orthorhombic GaAlAsSb (#25) by HSE06 -> theoretical energy gap 0.87 eV